With HSE, we obtain for SrAg2TeS (space group Cmcm) a calculated energy band gap of 1.44 eV.
With BEEF-vdW, we obtain for S substituting for Cl in Fr2PtCl6 (space group Fm-3m) (1 in 24) a net spin magnetisation per cell of 1 μB and a largest on-site spin moment of 0.490 μB.
Calculations on Ga4InMgO8 (space group F-43m) with r²SCAN yield a density of electronic states g(E) within roughly 0.4 eV on either side of the Fermi level of 0.092 states/eV per atom and an energy of mixing ΔE_mix (reference states: MgGa5O8 and MgIn5O8, both in space group F-43m) of -0.623 meV per atom.
Calculations on Zn3Pt4Mn (space group Pmmm) with GGA-PBEsol yield a B0 of 201 GPa.